At the HSE06 ΔSCF on r²SCAN+rVV10 geometries level, a surface Al atom (bonded to 5 O, and to N of the adsorbate; 2.0 Å below the adsorbate-free surface's top heavy atom) beside intact adsorbed aniline on am-Al2O3 with a surface OH concentration of 7.2 per nm² (at a coverage of 0.90/nm²) (remark: one small patch, and a learned potential made the glass; the surface is metastable, as it has a lower form; its calibration, in a metal, may not carry over) shows a core-level Al 2p3/2 binding energy (from the vacuum level of the adsorbate-free surface, calibrated to one measured line) of 79.73 eV.

According to RPBE ΔSCF on r²SCAN+rVV10 geometries, a surface Al atom (bonded to 6 Ni and 4 Al, and to O of the adsorbate; 0.1 Å above the adsorbate-free surface's top heavy atom; one of 2 alike) beside intact adsorbed Cr(CO)6 on bare NiAl(110) (coverage 1.08 per nm²) (remark: its lab check passed, but had no case like this; its calibration, in a metal, may not carry over; at best metastable, as a reacted form is lower) has a core-level Al 2p3/2 binding energy (from the Fermi level, calibrated to one measured line) of 73.04 eV.

According to r²SCAN ΔSCF on r²SCAN+rVV10 geometries, a surface Al atom (bonded to 3 N, and to Cl of the adsorbate; level with the adsorbate-free surface's top heavy atom; Al-N 1.78 to 1.90 Å, Al-adsorbate Cl 2.36 Å; one of 2 alike) beside intact adsorbed HfCl4 on clean (10-10) surface of AlN (at a coverage of 1.08/nm²) (remark: its lab check passed, but had no case like this; its calibration, in a metal, may not carry over) has a core-level Al 2p3/2 binding energy (from the vacuum level of the adsorbate-free surface, calibrated to one measured line) of 78.09 eV.

According to r²SCAN ΔSCF on r²SCAN+rVV10 geometries, a surface Al atom (bonded to 9 Al, and to Mo of the adsorbate; 0.1 Å below the adsorbate-free surface's top heavy atom; one of 3 alike) beside the adsorbed product of the step MoO2Cl2 → MoOCl2* + O* on clean Al(111) surface (at a coverage of 0.91/nm²) (remark: its lab check passed, but had no case like this; the product may have lower forms) has a core-level Al 2p3/2 binding energy (from the Fermi level, calibrated to one measured line) of 72.45 eV, a core-level Al 2p3/2 binding-energy shift (relative to the substrate's own line) of -0.20 eV, an initial-state part of the Al 2p3/2 shift (relative to the substrate's own line) of -0.23 eV and a final-state (screening) part of the Al 2p3/2 shift (relative to the substrate's own line) of 0.03 eV.

According to r²SCAN ΔSCF on r²SCAN+rVV10 geometries, an Al atom (bonded to O and 2 C, and to 2 Ru of the surface) of intact adsorbed AlMe2(OiPr) on clean (110) surface of RuAl (at a coverage of 1.00/nm²) (remark: its lab check passed, but had no case like this; its calibration, in a metal, may not carry over; at best metastable, as a reacted form is lower) has a core-level Al 2p3/2 binding energy (from the Fermi level, calibrated to one measured line) of 72.71 eV.